Compound & Space group & System & Method & Remark & Result \\
\hline
Mo & Im-3m, cubic & Cu–Cu solute pair (both atoms on Mo lattice sites), 108 atoms in the defect-free supercell & r2SCAN & this method missed its lab check on indium's pairs in Cu and Ag & binding energy (most stable structure identified, positive for attraction and negative for repulsion) 0.235 eV \\
Sr single atom + V_Se(top) in free-standing InSe monolayer & - & - & RPBE on r2SCAN+rVV10 geometries & the same calculation in r2SCAN+rVV10 missed its lab check; a lower state that displaces an atom of the sheet isn't counted & binding energy at the most stable site, relative to the free atom (positive = bound) 2.37 eV; energy of the lowest-energy site referenced to the adatom on the pristine sheet -1.46 eV \\
one S atom on free-standing monolayer 1H-WS2 with two S vacancies, one in each face and as close as they can be & - & - & rev-vdW-DF2 on r2SCAN+rVV10 geometries & barely checked against measurements & adsorption energy at the most favorable site (isolated-atom reference, positive if exothermic) 5.96 eV; energy of the deepest site relative to adsorption on the pristine sheet -3.98 eV \\
one Pb atom on free-standing monolayer 1H-MoS2 with O in place of both S atoms of one column & - & - & RPBE on r2SCAN+rVV10 geometries & the same calculation in r2SCAN+rVV10 missed its lab check & binding energy at the most stable site, relative to the free atom (positive = bound) 0.60 eV; saddle-point energy for passing through, measured from the free-atom limit 6.76 eV; energy of the lowest-energy site referenced to the adatom on the pristine sheet -0.01 eV; energy at the through-sheet saddle point with respect to an adatom on the defect-free sheet 7.35 eV \\
Ir & Fm-3m & Mn-Mn pair (Mn on Ir's site), 108-site supercell, 4.72 Å apart, on lattice sites 4.72 Å apart, sharing 2 host neighbours, antiparallel moments & r2SCAN & this method missed its lab check on indium's pairs in Cu and Ag & binding energy (positive for attraction) -0.017 eV \\
one Ca atom on defect-free freestanding single-layer GaS & - & - & r2SCAN+rVV10 & this method missed its lab check & binding energy at the most stable site, relative to the free atom (positive = bound) 1.80 eV; saddle-point energy for passing through, measured from the free-atom limit 0.63 eV; ΔE at the most stable site vs. bulk Ca 0.43 eV; energy of the penetration transition state referenced to bulk Ca 2.87 eV \\
one Se atom on free-standing graphene with a divacancy whose 4 rim atoms each carry one H & - & - & r2SCAN+rVV10 & barely checked against measurements; a lower state that displaces an atom of the sheet isn't counted & adsorption energy at the most favorable site (isolated-atom reference, positive if exothermic) 1.15 eV \\
single N atom on free-standing monolayer 1H-WS2 with two S vacancies, one per face, as close together as possible & - & - & rev-vdW-DF2 on r2SCAN+rVV10 geometries & barely checked against measurements & adsorption energy at the most favorable site (isolated-atom reference, positive if exothermic) 6.58 eV; formation energy at the deepest site with ½ N2 as reference -1.47 eV; energy of the deepest site relative to adsorption on the pristine sheet -5.34 eV \\
Li adatom on freestanding h-BN monolayer with a B vacancy, biaxially stretched by 4% & - & - & r2SCAN+rVV10 & this method missed its lab check & binding energy at the most stable site, relative to the free atom (positive = bound) 4.94 eV; saddle-point energy for passing through, measured from the free-atom limit -4.01 eV; ΔE at the most stable site vs. bulk Li -3.31 eV; energy of the penetration transition state referenced to bulk Li -2.39 eV; energy of the lowest-energy site referenced to the adatom on the pristine sheet -4.78 eV; energy at the through-sheet saddle point with respect to an adatom on the defect-free sheet -3.86 eV \\
one H atom on free-standing pristine monolayer 1H-MoS2 & - & - & RPBE-D3(0) on r2SCAN+rVV10 geometries & barely checked against measurements & adsorption energy at the most favorable site (isolated-atom reference, positive if exothermic) 0.68 eV; formation energy at the deepest site with ½ H2 as reference 1.60 eV \\
Pb single atom + V_S(top) in free-standing 1T-ZrS2 monolayer & - & - & RPBE on r2SCAN+rVV10 geometries & the same calculation in r2SCAN+rVV10 missed its lab check & binding energy at the most stable site, relative to the free atom (positive = bound) 2.32 eV; saddle-point energy for passing through, measured from the free-atom limit 1.25 eV; energy of the lowest-energy site referenced to the adatom on the pristine sheet -0.33 eV; energy at the through-sheet saddle point with respect to an adatom on the defect-free sheet 3.24 eV \\
CuAl2 & I4/mcm, tetragonal & Ru_Cu + C_i defect complex, structure: θ phase, supercell size: 96 sites & PBEsol on rescaled r2SCAN geometries & not checked against measurements & binding energy (most stable structure identified, positive for attraction and negative for repulsion) 0.228 eV \\
Cu & Fm-3m, cubic & substitutional Ni-S pair (both on Cu sites), 108-site supercell, pair separation 2.21 Å, lattice-site separation 2.53 Å, 4 common host neighbors & RPBE on rescaled r2SCAN geometries & the same calculation in r2SCAN missed its lab check on indium's pairs in Cu and Ag & binding energy (positive for attraction) 0.118 eV \\
one Pb atom on free-standing monolayer 1T-HfS2 with two S vacancies, one in each face and as close as they can be & - & - & HSE06+rVV10 on r2SCAN+rVV10 geometries & the same calculation in r2SCAN+rVV10 missed its lab check & binding energy at the most stable site, relative to the free atom (positive = bound) 2.92 eV; saddle-point energy for passing through, measured from the free-atom limit -2.01 eV; energy of the lowest-energy site referenced to the adatom on the pristine sheet -1.11 eV; energy at the through-sheet saddle point with respect to an adatom on the defect-free sheet -0.20 eV \\
Sr single atom + V_S(top) in free-standing GaS monolayer & - & - & HSE06+rVV10 on r2SCAN+rVV10 geometries & the same calculation in r2SCAN+rVV10 missed its lab check & binding energy at the most stable site, relative to the free atom (positive = bound) 2.83 eV; saddle-point energy for passing through, measured from the free-atom limit -0.58 eV; energy of the lowest-energy site referenced to the adatom on the pristine sheet -1.39 eV; energy at the through-sheet saddle point with respect to an adatom on the defect-free sheet 0.86 eV \\
one Ca atom on suspended single-layer 1H-MoTe2 with two vertically aligned Te vacancies, one per face & - & - & HSE06+rVV10 on r2SCAN+rVV10 geometries & the same calculation in r2SCAN+rVV10 missed its lab check & binding energy at the most stable site, relative to the free atom (positive = bound) 3.43 eV; saddle-point energy for passing through, measured from the free-atom limit -2.63 eV; energy of the lowest-energy site referenced to the adatom on the pristine sheet -2.04 eV; energy at the through-sheet saddle point with respect to an adatom on the defect-free sheet -1.24 eV \\
Pb single atom + V_Se(top) in free-standing 1T-HfSe2 monolayer & - & - & RPBE on r2SCAN+rVV10 geometries & the same calculation in r2SCAN+rVV10 missed its lab check & binding energy at the most stable site, relative to the free atom (positive = bound) 2.31 eV; energy of the lowest-energy site referenced to the adatom on the pristine sheet -0.76 eV \\
Ru & P63/mmc, hexagonal & C-Cl pair, with C interstitial and Cl substituting off-center for Ru,, 96 atoms in the defect-free supercell & PBEsol on rescaled r2SCAN geometries & not checked against measurements; may include binding to the vacancy beside Cl; the interaction reaches far, so further shells and periodic images may matter & binding energy (most stable structure identified, positive for attraction and negative for repulsion) 0.556 eV \\
one Si atom on free-standing graphene with a trivacancy & - & - & rev-vdW-DF2 on r2SCAN+rVV10 geometries & barely checked against measurements & adsorption energy at the most favorable site (isolated-atom reference, positive if exothermic) 7.69 eV; energy of the deepest site relative to adsorption on the pristine sheet -7.01 eV \\
Hf single atom + V_Se(top) in free-standing GaSe monolayer & - & - & rev-vdW-DF2 on r2SCAN+rVV10 geometries & the same calculation in r2SCAN+rVV10 missed its lab check; a lower state that displaces an atom of the sheet isn't counted & binding energy at the most stable site, relative to the free atom (positive = bound) 4.83 eV; energy of the lowest-energy site referenced to the adatom on the pristine sheet -3.80 eV \\
one In atom on free-standing monolayer graphene with a single C vacancy at 4% biaxial stretching & - & - & r2SCAN+rVV10 & this method missed its lab check & binding energy at the most stable site, relative to the free atom (positive = bound) 3.06 eV; saddle-point energy for passing through, measured from the free-atom limit -1.68 eV; ΔE at the most stable site vs. bulk In -0.42 eV; energy of the penetration transition state referenced to bulk In 0.96 eV; energy of the lowest-energy site referenced to the adatom on the pristine sheet -1.76 eV; energy at the through-sheet saddle point with respect to an adatom on the defect-free sheet -0.38 eV \\
single Pb atom on free-standing ML 1T-PtSe2 with a top-bottom Se vacancy pair at the shortest possible separation & - & - & rev-vdW-DF2 on r2SCAN+rVV10 geometries & the same calculation in r2SCAN+rVV10 missed its lab check; may not be converged & binding energy at the most stable site, relative to the free atom (positive = bound) 4.00 eV; saddle-point energy for passing through, measured from the free-atom limit -2.65 eV; energy of the lowest-energy site referenced to the adatom on the pristine sheet -2.34 eV; energy at the through-sheet saddle point with respect to an adatom on the defect-free sheet -1.00 eV \\
one Ga atom on suspended monolayer 1H-MoS2 where the two S atoms of one column are both exchanged for O & - & - & r2SCAN+rVV10 & this method missed its lab check & binding energy at the most stable site, relative to the free atom (positive = bound) 1.88 eV; saddle-point energy for passing through, measured from the free-atom limit 3.08 eV; ΔE at the most stable site vs. bulk Ga 1.15 eV; energy of the penetration transition state referenced to bulk Ga 6.11 eV; energy of the lowest-energy site referenced to the adatom on the pristine sheet -0.46 eV; energy at the through-sheet saddle point with respect to an adatom on the defect-free sheet 4.49 eV \\